Simulation summary

- GaIn$_{5}$As$_{2}$P$_{2}$Sb$_{2}$ (space group #5): DFT-r2SCAN E$_{form}$ -0.30 eV per atom